Computed values

Within r²SCAN, a Re dopant on a Ga site in monoclinic ZnGaInO4 (No. 10) (Ga and Zn ordered in rows, charge +4, atom: O with 1 Re at 1.76 Å and 2 Zn at 2.17 Å, 1.8 Å from the defect) is found to have a ground-state q_Bader(O) of -0.96 e. cyclic C(CO)CCHCHCH adsorbed on the Pt(111) surface was studied in r²SCAN+rVV10//rev-vdW-DF2 (remark: the same calculation in rev-vdW-DF2 missed its lab check), where its formation energy E_f with respect to gaseous H2O, CH4 and H2 equals 7.77 eV. Within r²SCAN, an O atom (bonded to 3 Ga; 2.73 Å from the defect) at an O vacancy (charge 0; the missing O was bonded to 3 Ga; nearest metals Ga at 1.6 Å, Ga at 1.6 Å, Ga at 3.0 Å, Ga at 3.1 Å and Ga at 3.8 Å) in non-crystalline Ga2O3 (remark: such values missed their lab check; a learned potential made the glass; the sign means little, as η is near 1) is found to have a ¹⁷O C_Q of -3.82 MHz and an EFG tensor asymmetry of 0.90. CH2CCCCH* → CHCCCCH* + H* on Mo(110) was studied in optB88-vdW//rev-vdW-DF2 (remark: not checked against measurements), where its reaction energy relative to isolated adsorbed species, without coadsorbate interactions equals -0.39 eV. perovskite SrHfO3 with 6 Ba for Sr in 8 formula units (one quasi-random cell, stress-free, space group P2/m) was studied in DD-PBE0 on r²SCAN+rVV10 geometries (remark: not checked against measurements; its symmetry isn't settled), where its computed electronic band gap equals 5.74 eV. Within RPBE, the Σ3 (110) twist grain boundary in fcc Ir (remark: not checked against measurements; the cut leaves faces that lie above the crystal's plain ones) is found to have a work of separation per unit area of 4.39 J/m2. Within r²SCAN + T-matrix and Boltzmann transport, Cl on P's site in zinc-blende InP (F-43m) (charge +2, no free-carrier scattering, 1e20 defects/cm³) (remark: this method missed its lab check on dopants that give free carriers; the defect's scattering is probably a little low) is found to have a lattice thermal conductivity at 300 K with defect scattering from force-constant changes only of 20.4 W/m-K. Within PBE0-D3(BJ)//ωB97X-D3(BJ), the gas-phase dissociation ZrCl4(thf) → ZrCl3(thf) + Cl (thf: tetrahydrofuran) (remark: not checked against measurements) is found to have a D_0 of 4.70 eV. Within r²SCAN with HSE06 band edges, interstitial Ru in baddeleyite-type HfO2 (at the chemical-potential limit giving the lowest formation energy, Δμ(Ru) = 0 eV (elemental reference)) (remark: a lower state may be missing; the defect may not keep this charge in a larger cell; an unsure finite-size correction; not checked against measurements) is found to have a formation energy at the VBM for charge state +6 of -3.67 eV. An O atom (bonded to 2 In and 1 Ga; 3.04 Å from the defect) at interstitial H (charge +1; as a hydroxyl; nearest metals In at 2.7 Å, In at 2.7 Å, In at 2.7 Å, Ga at 3.0 Å and In at 3.3 Å) in amorphous In-Ga mixed oxide with a molar In-to-Ga ratio of 1:1 was studied in LAK on r²SCAN geometries (remark: such values missed their lab check; a learned potential made the glass), where its ¹⁷O C_Q equals 5.45 MHz. Within RPBE on rescaled r²SCAN geometries, an isolated [100] nanowire with a diameter of 0.47 nm, made of orthorhombic TiSi2 (No. 70) (axes chosen so that a < b < c, 6-atom Ti2Si4 repeat unit, axial transport at 300 K) (remark: not checked against measurements; partly reconstructed from the ideal cut; another spin state competes; very sensitive to the Fermi level) is found to have a ballistic conductance of 0.659 G₀, a ballistic conductance per unit cross-sectional area of 0.285 ×10¹⁵ S/m², a ballistic conductance per unit area relative to bulk of 0.431, a conductivity normalised by its bulk value at the same constant τ of 0.154 and a relative contribution of the majority spin channel to the total ballistic conductance of 100 %. Within PBE0-D3(BJ)//ωB97X-D3(BJ), dissociative electron attachment to gas-phase SiH2(SH) forming SH⁻ and SiH2 (remark: not checked against measurements) is found to have a thermodynamic threshold (T = 0 K) of 0.87 eV. Within RPBE + a wind-force scattering model, the hop of a host Al atom into an adjacent Al vacancy in tetragonal TiAl3 (No. 139) (migration path within the Al 4d sublattice of the D022 lattice, length 2.71 Å, fractional vector [-0.5, -0.5, 0]) (remark: the same calculation in r2SCAN missed its lab check; the scattering model may not suit this case; its sign is often wrong in transition metals) is found to have an electron-wind parameter K = ρZ_wind for I ∥ jump vector, counted negative when the wind drives the atom along the electron flow of -127 μΩ cm. the reaction Co(CH3C(O)CHC(CH2)O)* → Co* + CH3C(O)CHC(CH2)O* on Al/Co-terminated CoAl(110) was studied in harmonic transition-state theory on r²SCAN+rVV10//rev-vdW-DF2 (remark: the same calculation in rev-vdW-DF2 missed its lab check on barriers; the energy of spin polarization is rev-vdW-DF2's; the program warned about an electronic state; the saddle has no imaginary mode on a rigid slab; may be too high, as its change with spin is borrowed; the slab's lower magnetic state isn't used), where its log10 of the site-normalized backward rate constant in s⁻¹ at unit coverages, 300 °C equals 9.4. Within scalar-relativistic r²SCAN, a two-atom system of uncharged Nb and La in free space (lowest state identified, spin-unrestricted SCF) is found to have a ⟨S²⟩ at 1.4 Å of 1.01, a ⟨S²⟩ at 1.5 Å of 1.01, a ⟨S²⟩ at 1.6 Å of 1.01, a ⟨S²⟩ at 1.8 Å of 1.01, a ⟨S²⟩ at 2 Å of 1.01 and a ⟨S²⟩ at 2.2 Å of 2.41. [1-210] symmetric tilt grain boundary with (20-21) boundary plane in hcp Ru was studied in RPBE (remark: the same calculation in r2SCAN missed its lab check), where its grain boundary energy equals 0.945 J/m2. Within HSE06 ΔSCF on r²SCAN+rVV10 geometries, an N atom (in C6H18N3Sn; bonded to 2 C and Sn) of the adsorbed product of the step O-H* + Sn(NMe2)4 → O-Sn(NMe2)3* + HNMe2 on α-cristobalite SiO2(101) slab with single (Q3) silanols at a coverage of 4.9 nm⁻² (adsorption density 0.61 nm⁻²) (remark: not checked against measurements; the product may have lower forms) is found to have a ΔBE(N 1s) relative to N bound to 2 C and Sn in TDMASn vapor of 0.84 eV. the H3PO4-aided aqueous reaction of water with the SiCN model cluster Si(OH)3-N(CH3)2 that breaks the Si–N bond (3 additional explicit water molecules, 1 M etchant, associative mechanism) was studied in ωB97M-V/C-PCM//B3LYP-D4 (remark: this method missed its lab check; the change with temperature is unreliable; ωB97M-V's Si-N barriers are far below those from measured etch rates), where its log₁₀(k_TST/s⁻¹) per bond (80 °C, [etchant] = 1 M) equals 7.3 and its log₁₀(k_TST/s⁻¹) per bond (160 °C, [etchant] = 1 M) equals 8.3. Within B2GP-PLYP-D3(BJ)//ωB97X-D3(BJ), the gas-phase dissociative electron attachment e⁻ + HfBr(NMe2) → HfBr⁻ + NMe2 (remark: not checked against measurements; the spin-orbit correction may lower a closed shell slightly too much) is found to have a thermodynamic threshold (T = 0 K) of 3.69 eV. Within LAK, N at the position of one O atom in amorphous HfO2 between Ru(0001) electrodes (site in the amorphous HfO2 film with 3 Hf bonds, 9.3 Å from the electrode's outermost plane at interface 1, 10.5×10¹³ cm⁻²) (remark: one site in one model) is found to have a charge state adopted at the electrode's Fermi energy of -1 e, a number of electrons the electrode gains from the defect, from Bader analysis of -0.42 and a Bader charge of the N atom of -1.73 e. Within rev-vdW-DF2, CH3NC(CH2)NCH3* on Si-terminated CoSi2(111) is found to have a q_ads (Bader) of -1.29 e, a work-function difference between the surface with and without the adsorbate, one adsorbate per 1.12 nm² of -0.82 eV and a maximum harmonic vibrational wavenumber of the adsorbate of 3169 cm⁻¹. gaseous PCl2Br⁻ (doublet, anion of: bromodichlorophosphine) was studied in ωB97X-D3(BJ), where its net atomic charge of phosphorus in the Hirshfeld scheme equals 0.07 e, its algebraically smallest Hirshfeld charge of an individual chlorine atom equals -0.37 e, its most positive Hirshfeld charge on a single Cl atom equals -0.16 e, its net atomic charge of bromine in the Hirshfeld scheme equals -0.54 e, its Hirshfeld atomic spin population of phosphorus equals 0.76 and its minimum stockholder (Hirshfeld) spin population at an individual Cl atom equals 0.08. The reaction AlCl3 → AlCl2* + Cl* at a full inhibitor layer of aniline (bound by aniline → C6H6N* + ½ H2; 2.0 per nm²) on clean W(110) surface (cell footprint 1.48 nm², gas pressure set to 10 Pa) was studied in transition-state theory on r²SCAN+rVV10 (remark: not checked against measurements; with estimated vibrations), where its activation energy for reaction out of the adsorbed state from the Arrhenius equation at 250 °C equals 0.37 eV, its log10 A (s⁻¹), reaction from the adsorbed state, 250 °C equals 13.1, its log10 of the first-order rate constant for reaction of the adsorbed species, in s⁻¹, at 250 °C equals 9.5, its log10 of the reverse rate constant in s⁻¹ at 250 °C equals 8.4 and its log10(forward TOF / s⁻¹) at 250 °C, without the back reaction equals 4.3. Within HSE06 ΔSCF on r²SCAN+rVV10 geometries, a C atom (bonded to 2 H and 2 C; C-C 1.52 Å) of gaseous butylphosphonic acid (BuPO3H2) (isolated molecule) is found to have an EB(C 1s) (E_vac = 0, calibrated to one experimental line) of 290.74 eV and a C 1s binding energy shift relative to C bonded to 4 H in gas-phase CH4 of -0.10 eV.